{"compound": "orthorhombic GaSbSe", "space_group": "Pbam", "method": "r2SCAN+D4", "shear modulus G [GPa]": 14, "Young's modulus E [GPa]": 35}
{"compound": "tetragonal RuTeZr", "space_group": "P4/nmm", "method": "DFT (r2SCAN)", "atomic volume [Å^3/atom]": 23.5}
{"compound": "tetragonal Ge₃NbZr₄(310) surface", "space_group": "I4/mcm", "method": "DFT (r2SCAN)", "surface energy [J m-2]": 1.96}
{"compound": "orthorhombic AlFeLi₂O₄", "space_group": "C222₁", "method": "r2SCAN+U", "calculated minimum vertical gap between the valence and conduction bands [eV]": 3.56}
{"compound": "orthorhombic ordered Cd₀.₅Zn₀.₅S", "space_group": "Pna2₁", "method": "r2SCAN+rVV10", "net magnetic moment μ [μB/atom]": 0.00}
{"compound": "K3Zn2(OH)2F5", "space_group": "C2", "method": "derived from HSE06, and from the study of self-trapping (r2SCAN, with the carrier's self-interaction removed), with any spin-orbit correction", "calculated band gap (including any spin-orbit correction) minus the self-trapped hole level depth [eV]": 2.60}
{"compound": "monoclinic Nb₄O₁₉Sb₄W", "space_group": "Cc", "method": "DFT (r2SCAN)", "net magnetic moment μ [μB/atom]": 0.00}
{"compound": "monoclinic ordered Ac₂Te₀.₅Se₀.₅S₂", "space_group": "P2₁/m", "method": "r2SCAN+rVV10", "atomic volume [Å^3/atom]": 29.6}
{"compound": "monoclinic ordered Ga₀.₂Al₀.₈P", "space_group": "P2₁", "method": "DFT (r2SCAN)", "mass density [g/cm3]": 2.69, "E_compound − E_competing phases [meV/atom]": 8, "cohesive energy (E_coh) [eV per atom]": 4.11}
{"compound": "tetragonal Al₄Nb₁₀Zn", "space_group": "P4₂/mnm", "system": "compare: mixture", "method": "RPBE", "GGA-RPBE atomic volume [Å^3/atom]": 17.40, "RPBE enthalpy of formation ΔHf at 0 K [eV per atom]": -0.270}
{"compound": "rhombohedral CaLi₂N₄Zr₂", "space_group": "R3̄m", "method": "DFT (r2SCAN)", "calculated band gap [eV]": 1.38}
{"compound": "tetragonal Ni₂PbV", "space_group": "P4/nmm", "method": "DFT (r2SCAN)", "net magnetic moment μ [μB/atom]": 0.00}